* magnesium beryllium arsenide (MgBe2As2) (space group P-3m1, No. 164): AFQMC on cohesion (against r²SCAN) correction by AFQMC to the cohesive energy -0.09 eV per atom
* vacancy-ordered double perovskite rubidium hexabromostannate: rev-vdW-DF2 density 4.24 g/cm³, energy above competing phases -83 meV/atom
* barium niobium oxide (Ba2Nb3O9) (space group P-3m1, No. 164): DFT-r2SCAN volume 14.1 Å³/atom
* C2N2S2ClF3 (space group P-1, No. 2): r²SCAN+D4 volume 16.4 Å³/atom
* Ca-Pt-Zn compound Ca2Pt2Zn (space group Fdd2, No. 43): DFT-r2SCAN net magnetic moment 0.00 μB/atom
* rubidium rhenium bromide (RbReBr5) (space group C2/m, No. 12): r²SCAN+rVV10 volume 30.4 Å³/atom
* iron germanide (Fe2Ge) (space group Cmcm, No. 63): DFT-r2SCAN (remark: the magnetic order is undecided) largest atomic moment 2.78 μB, magnetisation 0.00 T, size of the spin polarisation at Fermi level 0.0 %, lead of parallel spins over the best other order -1 meV per magnetic atom
* CrP2O6 (space group I4122, No. 98): DFT-PBE density 1.32 g/cm³, energy above competing phases 67 meV/atom, cohesive energy 5.27 eV/atom
* cesium lead lanthanum fluoride (CsPbLaF6) (space group P3, No. 143): r²SCAN+rVV10 calculated least direct gap 5.77 eV
* TaOsIrBe (space group F-43m): DFT-r2SCAN net magnetic moment 0.00 μB/atom
* FeBrCl2 (space group C2/c, No. 15): r²SCAN+U+rVV10 volume 22.6 Å³/atom
* lithium scandium chloride (LiScCl2) (space group P63/mmc, No. 194): DFT-r2SCAN bulk modulus 51 GPa
* Cu2Al (space group R3m): r²SCAN+D4 volume 12.5 Å³/atom
* ordered ThSe0.5S1.5 (space group Pmc21, No. 26): DFT-r2SCAN formation energy -2.26 eV/atom
* MnS3 (space group Im-3): DFT-PBE net magnetic moment 0.12 μB/atom
* copper tantalum molybdenum sulfide (CuTaMoS4) (space group Pmma, No. 51): DFT-PBE net magnetic moment 0.00 μB/atom